3C-SiC (F-43m), complex of a C monovacancy and H in an interstitial position, 3C polytype, charge 0, spin 1/2, about C2v symmetry, nucleus: C with 4 Si at 1.87 to 1.89 Å, 1.87 Å from the atom with the most spin, mean of 4 alike by DD-PBE0 on HSE06 geometries => ¹³C Fermi contact term a 7.45 MHz, dipolar part of the ¹³C hyperfine interaction, (A∥ − A_iso)/2 2.09 MHz, net unpaired spin inside the atomic Voronoi polyhedron 0.018 electrons